orthorhombic LiTiO(PO4) / r2SCAN meta-GGA / polaron effective mass mp* (holes) 10 m0
SrCuNb2O6F in I-4m2 / HSE06 + SOC / intrinsic electron or hole concentration at 600 K 1.8e+15 cm^-3
Ru2B3 in P63/mmc, #194 / r²SCAN + SOC (remark: The undoped crystal's own electrons and holes change the coefficient by 10 μV/K or more up to 10²¹ per cm³ at 300 K, up to 10²¹ at 600 K and up to 10²¹ at 900 K, and the second set's often at heavier doping and lower temperature too. Those values hang on the overlap, and on giving electrons and holes the same relaxation time. r2SCAN can close a real gap) / undoped Seebeck coefficient α at 600 K (scattering rate ∝ DOS) 2 μV K⁻¹ / undoped Seebeck coefficient α at 900 K (scattering rate ∝ DOS) 1 μV K⁻¹
BiTaO4 in Pnna, #52, W-for-Ta substitution (WTa) / r²SCAN with HSE06 band edges (remark: further charges may be stable) / ZPL (h⁺ capture at q = 0) 3.69 eV / lattice relaxation energy for hole capture by the 0 charge state 0.85 eV / average phonon energy for hole capture in charge state 0 81 meV / Huang–Rhys factor (lower bound) for hole capture in the 0 charge state 10.4 / classical barrier ΔEb for non-radiative hole capture in the 0 charge state 2.39 eV / photoluminescence peak energy for radiative recombination of a valence-band hole with the defect in charge state 0 2.85 eV
Bi2Se3/GaS vdW heterojunction / HSE06 with a spin-orbit shift / computed band gap of GaS 3.297 eV / computed band gap of Bi2Se3 0.792 eV
LiHgPd2F8 in C2/m, #12 / r²SCAN shifted to the HSE06 gap / n(0) 2.88
Li3GdSb2 in P-3m1, #164 / r²SCAN + SOC / orbital moment per Gd atom for M ∥ [0.02 0.05 1] 0.019 Bohr magnetons
MgGe2O5 in P-1, #2, Al-for-Ge substitution (AlGe), 1b site (0, 0, 0.5), under growth conditions most favorable to the defect / r²SCAN with HSE06 band edges (remark: further charges may be stable) / formation energy with the Fermi level at midgap 0.51 eV
RhPd6Pt in P4/mmm / r2SCAN meta-GGA / principal component of the electric field gradient at the platinum site -1.04 ×10²¹ V/m² / asymmetry parameter η of the Pt EFG tensor 0.00
SrMg4Au2 in P42/mnm, #136 / r2SCAN meta-GGA / principal component of the electric field gradient at the gold site 16.2 ×10²¹ V/m² / asymmetry parameter η of the Au EFG tensor 0.26 / modulus of the gold nuclear quadrupole coupling e²Qq/h 214 MHz / highest Au NQR frequency 108 MHz
Eu2(CN2)F2 in P-3m1 / r²SCAN+U / mean-field ordering temperature 5.5 K / paramagnetic Curie temperature θp 5.5 K
Ca4GeP4 in P42/nmc, O on P's site / HSE06 hybrid DFT (remark: further charges may be stable) / transition level (+/-) above Ev 0.71 eV / transition level (+/-) below Ec 0.10 eV